Simulation summary

- Al(C2H5)F adsorbed on the Al-terminated Al3Ti(110) surface: rev-vdW-DF2 (remark: this method missed its lab check) E_f (vs. Al(s), CH4(g), HF(g), H2(g)) -1.21 eV
- hcp Ru bicrystal interface, asymmetric 41° grain boundary, plane pair (1 0 -1 -2)/(-1 6 -5 -16): LAK + Landauer transport (remark: the same calculation in r2SCAN missed its lab check) specific resistance 0.703 fΩ m², average electron reflection coefficient, incident from the (1 0 -1 -2) grain 55.1 %, average electron reflection coefficient, incident from the (-1 6 -5 -16) grain 55.6 %, Landauer–Büttiker conductance per unit area 0.7864 ×10¹⁵ S/m²
- amorphous multicomponent oxide with In, Ga and Zn cations in a mole ratio of 2:2:1, Ga atom (bonded to 4 O; 2.72 Å from the defect) at interstitial H (charge -1; as a hydroxyl; nearest metals In at 2.6 Å, Ga at 2.7 Å, In at 2.8 Å, In at 2.9 Å and In at 2.9 Å): r2SCAN (remark: not checked against measurements; a learned potential made the glass; the structure isn't a minimum in HSE06; metals trap two of the electrons, and in HSE06 such forms are almost never as stable as charge +1; includes a lasting rearrangement of the glass; without the cell's charged background, about 0.2 eV higher per unit of positive charge; with the core hole its sign may differ) Ga 1s BE shift (initial state only) vs. mean Ga BE of the defect-free film -0.11 eV, initial-state Ga 1s core-level binding energy shift relative to the same atom in the defect-free structure 0.01 eV
- amorphous InGaZnO4, O atom (bonded to 2 In and 1 Ga; 3.03 Å from the defect) at an O vacancy holding one H (charge -1; as H on metal; the missing O was bonded to 3 In and 1 Zn; nearest metals Zn at 1.6 Å, In at 1.9 Å, In at 2.4 Å, In at 2.4 Å and Ga at 3.5 Å): HSE06 on r2SCAN geometries (remark: such values missed their lab check; a learned potential made the glass; metals trap two of the electrons, and in HSE06 such forms are almost never as stable as charge +1) electric quadrupole coupling constant C_Q of the O-17 nucleus 5.89 MHz
- aqueous species SiF3(OH)2⁻, trigonal bipyramidal, S = 0: B3LYP-D4/C-PCM with no outer waters max. harmonic vib. freq. 3818 cm⁻¹
- anatase (TiO2), point defect Cu_Ti, charge +1, spin 2, about Cs symmetry, nucleus: Cu with 6 O at 1.94 to 2.04 Å, part of the defect and with the most spin: DD-PBE0 on HSE06 geometries (remark: not checked against measurements; a lower, rearranged state exists) copper-63 quadrupolar coupling constant -5.36 MHz
- gas-phase dissociation GaMe2(OiPr) → GaMe2 + OiPr: CCSD(T)//ωB97X-D3(BJ) (remark: not checked against measurements) bond cleavage energy at 0 K 4.32 eV
- single interstitial La atom in a-LaAlO3, charge state +3, averaged over cells: r2SCAN (remark: a learned potential made the glass) atoms-in-molecules charge of La at the migration TS 2.09 e, total magnetisation at the diffusion saddle point 0 μ_B, d_min(La–X), X = any atom, migration saddle point 2.19 angstrom, E_strain of the glass (transition state of migration) 8.23 eV
- interstitial oxygen in amorphous indium gallium zinc oxide (In:Ga:Zn = 1:3:6), at a site where it rests at charge 0 as a peroxide ion, with O bonded to Ga at 1.95 Å, Zn at 2.00 Å, Zn at 2.23 Å, and O bonded to In at 2.31 Å, In at 2.36 Å, Fermi level at the conduction band minimum, against ½O2: HSE06 (remark: a learned potential made the glass; not checked against measurements, and a related check on crystals missed; one site in one model) charged-state formation energy (q = 0) 1.19 eV
- OH-terminated bixbyite Y2O3(111) with a bridging OH density of 3.1 nm⁻², N atom (in C6H6N; bonded to H and C, and to Y of the surface) of the adsorbed product of the step OH* + aniline → NHPh* + H2O, areal coverage of 0.52 per square nanometer: r2SCAN on r2SCAN+rVV10 geometries (remark: the product may have lower forms) atoms-in-molecules (AIM) charge on N in the ground state -1.41 e, Bader charge on N in the core-hole state, including the charge of the hole -1.27 e, Bader electron gain ΔN of the adsorbate in response to core ionization (overestimates the transferred charge) 0.19
- extra H atom at an interstitial site in an Mo(110)/a-Al2O3/Mo(110) sandwich, 2.7 Å into the electrode, measured from interface 1, 8.9×10¹³/cm²: r2SCAN (remark: one site in one model; only its sign was checked against measurements) shift in electron barrier height (positive if the EWF increases) 0.03 eV
- InAl7N8 (Cm), Mo on In's site, an ordered alloy, with chemical potentials relative to the elements of -1.07 eV for Mo and 0 eV for In: r2SCAN with HSE06 band edges (remark: not checked against measurements) defect formation energy ΔH_D,q (q = +2, E_F = E_V) -2.56 eV, defect formation energy ΔH_D,q (q = +1, E_F = E_V) -0.75 eV, defect formation energy ΔH_D,q (q = 0, E_F = E_V) 3.02 eV, defect formation energy ΔH_D,q (q = -1, E_F = E_V) 7.35 eV, defect formation energy ΔH_D,q (q = -2, E_F = E_V) 12.32 eV, defect formation energy E^f for a mid-gap Fermi level 1.52 eV
- amorphous multicomponent oxide with In, Ga and Zn cations in a mole ratio of 10:1:1, O atom (bonded to 3 In and 1 Ga at 1.87 to 2.49 Å), sample 4, generated by quenching, no defect introduced: LAK on r2SCAN geometries (remark: such values missed their lab check; a learned potential made the glass) electric quadrupole coupling constant C_Q of the O-17 nucleus 2.80 MHz
- an O vacancy in amorphous In-Zn oxide (In:Zn = 1:2): DD-PBE0 (remark: a learned potential made the glass; not checked against measurements) SD over sites of the lowest one-hop vacancy diffusion barrier, charge state +2 0.26 eV
- non-crystalline SiO2 with 4.1 surface OH groups per square nanometer, reaction Mo(cht)(CO)3 → Mo(cht)(CO)2* + CO (Mo(cht)(CO)3 = tricarbonyl(cycloheptatriene)molybdenum) at a full inhibitor layer of trimethoxy(propyl)silane (bound by Si(nPr)(OMe)3 + H* → SiC5H13O2* + CH4O; 2.8 per nm²), supercell area of 1.45 nm²: optB88-vdW//r2SCAN+rVV10 (remark: not checked against measurements; a structure isn't fully relaxed; from a constrained structure, not a true saddle; one patch of a glass that a learned potential made; the slab has a lower form) ΔE‡ relative to the separated reactants 4.08 eV, activation energy from the adsorbed state 4.88 eV, TS energy on the inhibited surface relative to that on the uninhibited surface, each at its best site 3.67 eV
- adsorbate-free β-Mo2N(001), surface N atom (bonded to 5 Mo; level with the surface's top heavy atom; one of 8 alike): r2SCAN+rVV10 smallest bonded N–Mo distance 2.14 angstrom, largest bond length d(N–Mo) 2.18 angstrom
- amorphous multicomponent oxide with In, Ga and Zn cations in a mole ratio of 4:2:3, O atom (neighbours Zn at 2.00 Å (which has 5 O), In at 2.10 Å (4 O), In at 2.30 Å (5 O), In at 2.31 Å (5 O); 2.6 Å from the defect) at an O vacancy (charge 0; the missing O was bonded to 1 In, 1 Ga and 1 Zn; nearest metals Ga at 1.6 Å, Zn at 1.7 Å, In at 2.3 Å, In at 3.0 Å and Zn at 3.1 Å), 1 eV smearing, energy calibration from the experimental ZnO peak position: r2SCAN with half a core hole (remark: such values missed their lab check; a learned potential made the glass) O K-edge XANES onset energy at σ = 0.25 Mb 530.83 eV, O K-edge absorption centroid position in the 528–548 eV window 538.20 eV, position of the 1st of 4 absorption peaks at the O K edge 534.8 eV, position of the 2nd of 4 oxygen K-edge absorption peaks 537.1 eV, hν at O K-edge XAS peak 3 of 4 542.4 eV, energy of the 4th of 4 peaks in the oxygen K-edge X-ray absorption spectrum 547.0 eV
- a-InGaZnO (In:Ga:Zn = 5:1:6) with one O atom replaced by N, O site, original bond lengths In–O 2.03 Å, Zn–O 2.05 Å, In–O 2.09 Å, Zn–O 2.44 Å: HSE06 (remark: a learned potential made the glass; not checked against measurements, and a related check on crystals missed; a single hole may be bound too weakly; one site in one model) effective electron–electron correlation energy U -0.38 eV
- reaction TaCl⁻(g) → Ta(g) + Cl⁻(g): ωB97M-V//ωB97X-D3(BJ) (remark: not checked against measurements; an atom's spin-orbit lowering may be too small) dissociation energy (T = 0 K) 1.82 eV
- gas-phase dissociative electron attachment e⁻ + InHMe → InMe⁻ + H: CCSD(T)//ωB97X-D3(BJ) (remark: not checked against measurements) 0 K thermochemical threshold energy 1.16 eV
- interstitial O in amorphous In-Ga-Zn oxide (In:Ga:Zn = 5:1:3), charge -1, with O bonded to Zn at 1.96 Å, In at 2.13 Å, In at 2.16 Å: r2SCAN (remark: a learned potential made the glass) Bader charge of that O -0.94 e
- bare Mo(110) slab, one impact of a neutral 25 eV Ar atom, arriving at 90° to the surface plane, directed at a point 0.1 Å from the center of the broadest gap among the uppermost atoms, line of approach 1.56 and 1.72 Å from two top molybdenum atoms, target at 0 K, depths beneath the host's outermost atom, negative toward the vacuum: r2SCAN molecular dynamics (remark: one trajectory, not a mean) E_k(projectile) at t = 1.2 fs 25.03 eV, E_k(projectile) at t = 7.1 fs 24.98 eV, E_k(projectile) at t = 13 fs 24.62 eV, E_k(projectile) at t = 19 fs 23.43 eV, E_k(projectile) at t = 25.3 fs 19.57 eV, E_k(projectile) at t = 32.8 fs 9.79 eV
- bare Cu(111), reaction [C6H6N]* + HfCp2Cl2 → Cl* + [C6H6N]Hf(C5H5)2Cl (HfCp2Cl2 = dichlorobis(cyclopentadienyl)hafnium) at a full inhibitor layer of aniline (bound by aniline → C6H6N* + ½ H2; 5.4 per nm²), 1.48 nm² cell, gas at 10 Pa: transition-state theory on optB88-vdW//r2SCAN+rVV10 (remark: not checked against measurements; a higher saddle may lie on the way; a surface atom is drawn up, over an unknown barrier; an inhibitor lifts off the surface, over an unknown barrier; an unconfirmed saddle; with estimated vibrations) k_B T² d ln k/dT for the reaction from the adsorbed state at 250 °C 1.63 eV, log10(k/s⁻¹) from the adsorbed state at 250 °C -3.1, common logarithm of the rate coefficient for the reverse process (per second) at 250 °C 2.9, log10 of the reactive sticking probability at 250 °C -15.9
- SeOF4 → SeF4 + O (gas phase): r2SCAN-D4//ωB97X-D3(BJ) (remark: not checked against measurements) bond cleavage energy at 0 K 1.99 eV